At the r2SCAN level, ordered Hf0.25Zr0.75V2 [R3m] shows a density of states at the Fermi level with spin-orbit coupling of 1.46 per eV per atom and a cohesive energy with SOC of 4.93 eV/atom.

According to r2SCAN, Al2La5Sb [I4/mcm] has a density of states at the Fermi level with spin-orbit coupling of 0.84 per eV per atom.

According to r2SCAN+rVV10, InPd3Ba2Sb4 [P-4m2] has a density of states at the Fermi level with spin-orbit coupling of 0.38 per eV per atom.

At the r2SCAN level, PtIr6Co [C2/m] shows a density of states at the Fermi level with spin-orbit coupling of 0.94 per eV per atom and a cohesive energy with SOC of 5.98 eV/atom.

According to r2SCAN+rVV10, CrCuSrTe3 [Cmcm] has a density of states at the Fermi level with spin-orbit coupling of 0.17 per eV per atom.

At the r2SCAN level, PtNi2LaB [Imma] shows a density of states at the Fermi level with spin-orbit coupling of 0.50 per eV per atom and a cohesive energy with SOC of 5.53 eV/atom.

At the r2SCAN+U level, Sr2Mn2CmO7 [I4mm] shows a density of states at the Fermi level with spin-orbit coupling of 0.08 per eV per atom.

At the r2SCAN level, Au9BaSb2 [R-3m] shows a density of states at the Fermi level with spin-orbit coupling of 0.34 per eV per atom.

According to r2SCAN, Hf2ZrN [Pnna] has a density of states at the Fermi level with spin-orbit coupling of 0.41 per eV per atom and a cohesive energy with SOC of 6.65 eV/atom.

According to r2SCAN+rVV10, PdCo2Te3 [P21/m] has a density of states at the Fermi level with spin-orbit coupling of 0.53 per eV per atom.

According to r2SCAN+rVV10, ordered LaSb0.25As0.75 [Pmmm] has a density of states at the Fermi level with spin-orbit coupling of 0.05 per eV per atom.

According to r2SCAN, La2AgAu4Ge3 [P-4m2] has a density of states at the Fermi level with spin-orbit coupling of 0.48 per eV per atom.